First-principles data

Compound, Symmetry, Case, Functional, Result
BiSbOS2, "P4/nmm, No. 129", -, HSE06+D3(BJ), E_form -0.7 eV per atom
Hf4Co, I4/m, at 6 GPa, SevenNet-0 (machine-learned potential), lowest zone-centre optic mode frequency (negative when imaginary) 37.01 cm⁻¹